compound	case	functional	remark	mean ICOHP of the intact Si–Si back bonds before modification, for surface Si bonded to 1 F of the added atoms [eV]	ICOHP_avg,after of retained Si–Si back bonds for surface Si coordinated by 1 added F [eV]
HF/Si(100) at a coverage of 1.7 HF per nm², starting from the clean p(2×2) buckled-dimer surface	1.18 nm² cell	r2SCAN+rVV10	from a provisional projection	-5.42	-5.48